## C (I41/amd), neutral O interstitial, under -1% of biaxial strain in the (001) plane, 32-atom cell
HSE06@PBE results
calculated max. energy gap near EF: 5.038 eV
calculated E_LUMO − E_HOMO: 5.038 eV
experimental value: undoped C (diamond, Fd-3m): band gap = 5.47 eV (300 K)

## Cs2ClBr (P4/mmm)
r2SCAN+rVV10 results
calculated max. energy gap near EF: 5.378 eV
calculated E_LUMO − E_HOMO: 5.378 eV

## Zn2SSe (P3m1)
GGA-PBEsol results
calculated max. energy gap near EF: 1.397 eV
calculated E_LUMO − E_HOMO: 1.397 eV

## BaTiO3 (Pm-3m)
PBE0 results
calculated max. energy gap near EF: 4.052 eV
calculated E_LUMO − E_HOMO: 4.052 eV
experimental value: band gap = 3.41 eV (thermal gap from high-temperature equilibrium conductivity (above 600 C), conductivity minimum vs PO2)